Task: estimate the r²SCAN+U result for the (010) surface of MgMn2Mo3O12 (space group P2/c).
Answer: specific surface energy 0.49 J m⁻²

Q: What does DFT-r2SCAN give for Co1 Ga3 Mg2 (110) (space group Cmcm)?
A: The specific surface energy is 0.77 J m⁻².

Task: estimate the DFT-r2SCAN result for Br32 Cd8 Cu1 In15 (010) (space group Cm).
Answer: specific surface energy 0.15 J m⁻²

Task: estimate the r²SCAN+rVV10 result for Bi1 In1 Sn3 (101) (space group P2₁/m).
Answer: specific surface energy 0.42 J m⁻²

Q: What does DFT-r2SCAN give for Ca1 O4 Ti2 (131) (space group Cmcm)?
A: The specific surface energy is 1.19 J m⁻².

Task: estimate the r²SCAN+rVV10 result for Ag2 Mg1 Si1 Te4 (101) (space group I4̄).
Answer: specific surface energy 0.41 J m⁻²

Q: What does r²SCAN+rVV10 give for Al1 Cs1 Te2 (110) (space group I4/mcm)?
A: The specific surface energy is 0.24 J m⁻².

Q: What does r²SCAN+rVV10 give for NiAs-type palladium antimonide (112̄0) (remark: perhaps lowered by a distortion)?
A: The specific surface energy is 0.96 J m⁻².

Q: What does r²SCAN+rVV10 give for the (131) surface of Y6GaSe3S2 (space group C2/m)?
A: The specific surface energy is 0.85 J m⁻².

Task: estimate the DFT-r2SCAN result for the (11-21) surface of Ta2N (space group P-31m).
Answer: specific surface energy 2.44 J m⁻²

Task: estimate the DFT-r2SCAN result for the (001) surface plane of BaGa₂O₄ (barium gallate) (space group P2₁).
Answer: specific surface energy 0.99 J m⁻²

Task: estimate the r²SCAN+rVV10 result for the (102) surface of Cu2GaAlSe4 (space group I-4).
Answer: specific surface energy 0.65 J m⁻²

Task: estimate the DFT-PBEsol result for Cr5 W3 (102) (space group Amm2) (non-spin-polarized).
Answer: specific surface energy 3.61 J m⁻²

Q: What does DFT-r2SCAN give for B4 Cr2 V1 (001) (space group Immm)?
A: The specific surface energy is 2.72 J m⁻².

Q: What does DFT-r2SCAN give for the (11-1) surface of Hf2NbC2 (space group C2/c)?
A: The specific surface energy is 2.42 J m⁻².

Q: What does r²SCAN+rVV10 give for I2 Li1 O4 Sb3 (011) (space group Amm2)?
A: The specific surface energy is 0.40 J m⁻².

Q: What does r²SCAN+U+rVV10 give for Mo1 O6 V3 (0001) (space group R3)?
A: The specific surface energy is 1.76 J m⁻².

Q: What does DFT-r2SCAN give for Ba1 P2 (111̄) (space group P2₁/c)?
A: The specific surface energy is 0.60 J m⁻².

Q: What does r²SCAN+U give for La1 Ni1 O6 Sr1 Ta1 (001) (space group Cm)?
A: The specific surface energy is 1.27 J m⁻².

Q: What does DFT-r2SCAN give for the (-111) surface of Bi17In6AsO36 (space group P1)?
A: The specific surface energy is 0.45 J m⁻².

Task: estimate the r²SCAN+rVV10 result for F56 I7 Sb1 Xe8 (112) (space group I4).
Answer: specific surface energy 0.17 J m⁻²

Task: estimate the r²SCAN+rVV10 result for Cd3 Se1 Te2 (010) (space group Cc).
Answer: specific surface energy 0.40 J m⁻²

Task: estimate the DFT-r2SCAN result for B2 Gd2 Ge1 O8 (101) (space group Pbcn).
Answer: specific surface energy 1.30 J m⁻²

Q: What does DFT-r2SCAN give for the (10-1) surface of Mn3Cu (space group C2/m)?
A: The specific surface energy is 1.69 J m⁻².

Task: estimate the DFT (LDA) result for Al1 Si1 W1 (101̄1) (space group P3₂12).
Answer: specific surface energy 2.48 J m⁻²

Task: estimate the r²SCAN+rVV10 result for the (011) surface of U(C2O4)2·2H2O (space group C2/c).
Answer: specific surface energy 0.52 J m⁻²

Q: What does DFT-r2SCAN give for Al2 Co3 Si1 (101̄0) (space group P3̄m1)?
A: The specific surface energy is 2.38 J m⁻².

Q: What does DFT-r2SCAN give for the (113) surface of VNi15Ge4 (space group P4/mmm) (no spin)?
A: The specific surface energy is 2.13 J m⁻².

Q: What does DFT-r2SCAN give for Be2 Hf2 Tl1 (100) (space group P4/mbm)?
A: The specific surface energy is 2.13 J m⁻².

Task: estimate the DFT-r2SCAN result for fluorite-type nickel disilicide (110) (non-spin-polarized).
Answer: specific surface energy 1.22 J m⁻²

Q: What does DFT-r2SCAN give for the (011) surface of BaSr2RhO5 (space group Immm) (remark: may be polar)?
A: The specific surface energy is 1.23 J m⁻².

Q: What does r²SCAN+rVV10 give for Ag1 In1 Se1 Te1 (110) (space group Cc)?
A: The specific surface energy is 0.42 J m⁻².